RhCo11 in Pmm2, at 20 GPa
functional: PBEsol
electronic DOS in a window of about ±0.4 eV centered on the Fermi energy: 1.128 states/eV per atom
spin polarisation of the electronic states near the Fermi level: -12.92 %
maximum spin magnetic moment on a single atom: 1.572 μ_B